A neutral Zn-on-Te antisite in Y6ZnTe2 (P-62m) (27-atom cell, from the pure elements) was studied in r2SCAN+SOC, where its formation energy equals 2.76 eV.
orthorhombic AgGa2AsSeS (#20) was studied in DFT (PBEsol), where its shear modulus (Hill average) equals 25.01 GPa, its Young's modulus (Hill average) equals 66.45 GPa, its highest zone-centre vibration of the computed cell equals 322.1 cm⁻¹, its energy of mixing from AgGa2AsSe2 and AgGa2AsS2 in the I-4m2 structure equals -1.767 meV/atom, its Poisson's ratio (Hill average) equals 0.328 and its longitudinal speed of sound in a polycrystal equals 4.301 km/s.
Within hybrid DFT (HSE06), InAl7As8 (Pmm2) is found to have a calculated widest gap near the Fermi level of 2.005 eV and a calculated gap between filled and empty levels of 2.005 eV.
Within DFT (PBEsol), AuCuAl2Te4 (C2) is found to have a volume of 28.2 Å³/atom.
A neutral Y vacancy (next to 2 Al and 4 Cl) in Y4AlCl5 (P-1) (30-atom cell) was studied in hybrid DFT (HSE06), where its density of states within about 0.4 eV of the Fermi level equals 0.265 states/eV per atom.
Within r2SCAN+D3(BJ)-ATM, the (101) surface of Mg3Au2In (P4/mmm) (12.5 Å film) (remark: doubtful: it includes the strain energy of another functional's geometry) is found to have a surface energy of 1.11 J/m2.
a tetragonal WRu3CoSi5(110) slab (#99) (8.2 Å thick film) was studied in DFT (PBEsol), where its density of states within about 0.2 eV of the Fermi level equals 0.552 states/eV per atom.
Within DFT (r2SCAN), Ca substituting for Cu in Cu2HgSiSe4 (Pmn21) (1 in 8) is found to have a lattice constant a of 8.237 Å, a lattice constant b of 6.885 Å, a lattice constant c of 6.635 Å, a mean distance from the doped site to its 4 nearest neighbours of 2.795 Å and a change in volume per atom of 4.379 %.
Within DFT (r2SCAN), As substituting for O (2-fold site) in Ba5V5O14 (P-3m1) (1 in 14) (remark: doubtful: the run may have ended in a false, metastable or unconverged electronic or spin state) is found to have a density of states within about 0.4 eV of the Fermi level of 0.228 states/eV per atom and a spin polarisation near the Fermi level of 97.58 %.
Within MACE-MPA-0 (machine-learned potential), SrPbAl2O6 (Fm-3m) is found to have an elastic Debye temperature of 473.6 K.
hexagonal Cr2MoVN4 (#187) was studied in DFT (PBEsol), where its calculated band gap equals 0.00 eV.
triclinic Ag3AuHg2O8 (#2) was studied in MACE-MPA-0 (machine-learned potential), where its transverse speed of sound in a polycrystal equals 1.748 km/s and its elastic Debye temperature equals 244.4 K.